DFT results

orthorhombic GaN2Y [Pmma] by r2SCAN -> formation energy from the elements -1.01 eV/atom
hexagonal MoRu3 [P-6m2] by r2SCAN -> width of the photon-energy interval showing hyperbolic behaviour 0.00 eV, CIELAB chroma 3, lightness L* 86.6, a* -3, b* component in CIE L*a*b* color space -1, minimum ħω_p over polarizations 6.50 eV